Calculated properties

Formula	Space group	Case	Functional	Remark	Result	measured
stannite Cu2CdSnSe4	I-42m	-	GGA-PBEsol	without LO-TO splitting	highest-frequency Γ mode without LO–TO splitting 224 cm⁻¹	-
Be<sub>15</sub>Zr<sub>6</sub>Ni<sub>8</sub>	Fm-3m	-	GGA-PBE	-	lattice constant a 11.03 Å	a = 11.06 Å (G phase, Mg6Cu16Si7 type, nominal composition)
W2Mo2SeTe7	Pm	+1% biaxial strain in the (001) plane	PBE+D3(BJ)	-	distance from W to its farthest first-shell neighbor 2.880 Å; strain along the (001) plane normal -1.291 %	-
RbLaSn<sub>2</sub>O<sub>6</sub>	P4/mmm	-	RPBE	-	ΔE<sub>f</sub> -2.00 eV/atom	-